* fluorinated α-Al2O3 (0001) surface with an F coverage of 10.2 nm⁻², reaction Al* + 3 F* + HI(g) → Al vacancy + AlF2I(g) + HF(g) at a top Al atom (originally bonded to 3 F and 3 O), reconstructed surface, 1.37 nm² cell: rev-vdW-DF2//r2SCAN+rVV10 (remark: r2SCAN+rVV10 missed its lab check on which materials etch; the starting site has a lower form; the surface has many rebuilt forms, and lower ones may exist) overall reaction energy per atom removed 4.37 eV
* InGaZnO4 in the amorphous phase, Zn atom (bonded to 4 O; 3.32 Å from the defect) at an O vacancy (charge +2; the missing O was bonded to 2 In, 1 Ga and 1 Zn; nearest metals In at 2.3 Å, Zn at 2.4 Å, In at 2.5 Å, Ga at 2.8 Å and Zn at 3.3 Å): DFT-r2SCAN (remark: not checked against measurements; a learned potential made the glass; without the cell's charged background, about 0.2 eV higher per unit of positive charge; with the core hole its sign may differ) initial-state Zn 1s binding-energy shift (relative to its element's mean in the defect-free film) 0.27 eV, initial-state Zn 1s binding-energy shift (relative to the same atom without the defect) 0.35 eV
* α-cristobalite SiO2(101) with 4.9 Q3 silanols (single Si-OH) per nm², reaction O-AlMe2* → O-Al(CH2)* + CH4 (hydrogen transfer between ligands; following O-H* + AlMe3 → O-AlMe2* + CH4; the grafted Al is bonded to one O and one OH of the surface), surface supercell of 1.63 nm²: transition-state theory on r2SCAN+rVV10 (remark: not checked against measurements; a lower path may exist) log10 of the rate constant of crossing the barrier in s⁻¹ (100 °C) -27.1, log10 of the rate constant of crossing the barrier in s⁻¹ (200 °C) -18.6, log10 of the rate constant of crossing the barrier in s⁻¹ (300 °C) -13.1, log10 of the rate constant of crossing the barrier in s⁻¹ (400 °C) -9.1
* layer of adsorbed C2H5C5H4 on a Ni(111) slab, A = 1.32 nm²: r2SCAN+rVV10//rev-vdW-DF2 (remark: not checked against measurements) mean formation energy per adsorbate (0.8 per nm², against CH4(g) and H2(g)) 5.89 eV
* tetragonal ZnHf2 (space group I4/mmm): r2SCAN+rVV10//rev-vdW-DF2 (remark: not checked against measurements) formation energy -0.21 eV per atom
* polar orthorhombic (Pca21) ZrO2 with Ga on 6.25% of the cation sites and compensating vacancies on 1.56% of the O sites, no applied stress, one SQS realization with cell contents Zr30Ga2O63: DFT-HSE06 (remark: not checked against measurements) mean optical permittivity 4.62
* bare TiN(100) surface, C atom (bonded to 2 O and C, and to N of the surface) of intact adsorbed CF3COOH, adsorbed at a surface density of 0.86 × 10¹⁴ per cm²: PBEsol ΔSCF on r2SCAN+rVV10 geometries (remark: not checked against measurements; at best metastable, as a reacted form is lower) core-level C 1s binding-energy shift (relative to C bonded to 2 O and C in gaseous CF3COOH, after adding the adsorbate-free surface's work function) -4.14 eV
* Ru(chd)(CO)2 adsorbed on Ru(0001), chd: 1,3-cyclohexadiene: rev-vdW-DF2 (remark: this method missed its lab check) formation energy (against Ru(s), CH4(g), H2O(g) and H2(g)) 7.03 eV
* Lu/Ta co-substituted ZrO2 (monoclinic, P21/c) with cation fractions of 6.25% and 6.25%, respectively, no applied stress, one SQS realization with cell contents Zr28Lu2Ta2O64: DFT-PBEsol (remark: not checked against measurements) mean optical permittivity 5.31
* amorphous phase of In-Ga-Zn-O with 2:2:1 cation stoichiometry, Ga atom (bonded to 4 O at 1.85 to 1.89 Å), quenched sample no. 7, free of defects: LAK on r2SCAN geometries (remark: such values missed their lab check; a learned potential made the glass) quadrupole coupling C_Q of ⁷¹Ga 25.1 MHz
* pseudomorphically strained Co thin film on an adsorbate-free cubic TaN(100) substrate: DFT-PBEsol (remark: the same calculation in r2SCAN+rVV10 missed its lab check on wetting; a layer relaxed to another structure in this method; a soft, vacancy-free slab, unlike the real crystal; the slab's layers can slide, which moves energies by 0.2 eV) energy per atom to add monolayer 3 from the unstrained bulk metal 0.18 eV
* 4H-SiC, B substitutional on C, lowest-energy structure taken separately for each charge: DD-r2SCAN (remark: not checked against measurements) relaxation volume (charge 0) 4.8 Å³, slope of the formation energy with tensile biaxial strain in the (001) plane (charge 0) -90 meV/%, slope of the formation energy with tensile strain under uniaxial stress along [100] (charge 0, minimum over orientations) -65 meV/%, slope of the formation energy with tensile strain under uniaxial stress along [100] (charge 0, maximum over orientations) 22 meV/%